Calculated properties

| compound | symmetry | system | method | electron affinity [eV] |
|---|---|---|---|---|
| orthorhombic AgAlSeS | I2_12_12_1 | (011) slab, terminated by Ag over Se, from the bulk band edges | r2SCAN | 3.8 |
| SrCaSn | Pnma | (100) surface, ending in Sr over Ca, from the bulk band edges | r2SCAN | 1.7 |